First-principles data

Within PBE, Al5PAs2Sb2 (space group Cm) (remark: doubtful) is found to have a hole mass (harmonic mean over directions) of 0.337 m_e.
Within PBE, AlGaO3 (space group R3c) is found to have a hole mass (harmonic mean over directions) of 1.500 m_e.
Within LDA, Cs4ZnCl6 (space group Im-3m) is found to have a hole mass (harmonic mean over directions) of 2.485 m_e.
Within LDA, Zn4GeSiO8 (space group I-4) (+3.6% shear strain between [001] and [100]) (remark: doubtful) is found to have a hole mass (harmonic mean over directions) of 3.500 m_e.
YAl3B2N6 (space group P3m1) was studied in PBE, where its hole mass (harmonic mean over directions) equals 0.767 m_e.
Within RPBE, In3GaAl2N6 (space group P3m1) is found to have a hole mass (harmonic mean over directions) of 0.410 m_e.
An ultrathin sheet of Zr3Cl4F2 (-0.75% uniaxial strain in its plane, at right angles to a shortest lattice vector) was studied in PBEsol, where its hole mass (harmonic mean over directions) equals 0.488 m_e, its energy relative to the unstrained cell equals 0.601 meV/atom and its uniaxial stress, positive in tension equals -0.703 N/m.
Within r2SCAN, BaTeF6 (space group Fdd2) (-1% uniaxial strain along [010]) (remark: doubtful) is found to have a hole mass (harmonic mean over directions) of 4.508 m_e.
W4SSe6Te (space group Cm) (-2.25% biaxial strain in the (100) plane, other dimensions held) was studied in GFN1-xTB (tight binding), where its hole mass (harmonic mean over directions) equals 0.760 m_e, its energy relative to the unstrained cell equals 12.48 meV/atom and its mean in-plane stress, positive in tension equals -5.046 GPa.
Within PBEsol, Hf3Si3N8 (space group R3) is found to have a hole mass (harmonic mean over directions) of 1.510 m_e, a shear modulus (Hill average) of 76.23 GPa, a Young's modulus (Hill average) of 197.4 GPa, an elastic constant C11 of 253.0 GPa and an elastic constant C12 of 116.2 GPa.
NaH4N3C3O4 (space group P-1) (+2% uniaxial strain along [001]) was studied in PBE+D3(BJ) (remark: doubtful), where its hole mass (harmonic mean over directions) equals 6.575 m_e.
Within r2SCAN, NbZrSrKO6 (space group P4_2/mmc) (remark: doubtful) is found to have a hole mass (harmonic mean over directions) of 1.408 m_e.
Within PBE, Cd2ZnSeTe2 (space group P3m1) (+1.5% biaxial strain in the (0001) plane) is found to have a hole mass (harmonic mean over directions) of 0.175 m_e, an energy relative to the unstrained cell of 3.103 meV/atom and a mean in-plane stress, positive in tension of 1.054 GPa.
AlGaInAs3 (space group Imm2) was studied in PBEsol, where its hole mass (harmonic mean over directions) equals 0.087 m_e.
In2Sc2YN5 (space group R3m) (+3% biaxial strain in the (0001) plane, other dimensions held) was studied in PBE, where its hole mass (harmonic mean over directions) equals 0.594 m_e, its energy relative to the unstrained cell equals 28.70 meV/atom and its mean in-plane stress, positive in tension equals 11.46 GPa.
An ultrathin sheet of ReVS4 was studied in GLLB-SC, where its hole mass (harmonic mean over directions) equals 3.009 m_e.